DFT-r2SCAN predicts that the (101) surface of ZrSb2 (space group I4/mcm) has a workfunction of 4.7 eV.